First-principles data

| Formula | Symmetry | Case | Functional | Result |
|---|---|---|---|---|
| Ta3NbO10 | Pm | -1.2% biaxial strain in the (010) plane | PBE | strain-induced change in total energy 7.487 meV/atom; half-trace of the in-plane stress tensor (compression negative) -6.941 GPa |
| PdPt5 | P-6m2, No. 187 | - | LDA (VWN) | near-Fermi-level density of states (DOS, window half-width ≈ 0.2 eV) 1.929 states/eV per atom |